{"formula": "Ti3MoPt intermetallic", "sg": "Cmcm", "case": "(001) face, 4.4 Å thick", "xc": "r²SCAN", "mean nearest-neighbor separation [Å]": 2.518, "slab thickness between the outermost nuclei [Å]": 2.085, "min. internuclear distance [Å]": 2.502}
{"formula": "Al2In3P2As3", "sg": "Imm2", "xc": "PET-OMat-S+D3(BJ) (machine-learned potential)", "polycrystalline shear modulus in the Voigt-Reuss-Hill approximation [GPa]": 32.52, "isotropic Young's modulus in the Voigt–Reuss–Hill (VRH) scheme [GPa]": 83.69, "Hill-averaged Poisson ratio": 0.287, "Vickers hardness predicted by an empirical model [GPa]": 4.911, "longitudinal wave velocity of the polycrystalline aggregate [km/s]": 4.880, "polycrystalline transverse sound velocity [km/s]": 2.668}
{"formula": "Ti2InN", "sg": "P63/mmc", "xc": "PBEsol", "D(E) averaged from about 0.4 eV below to about 0.4 eV above EF [states/eV per atom]": 0.528}
{"formula": "MnFe2GeN(100) slab", "sg": "I4/mcm", "case": "7.7 Å thick", "xc": "HSE06", "remark": "not the ground state; doubtful", "work function Φ [eV]": 3.55}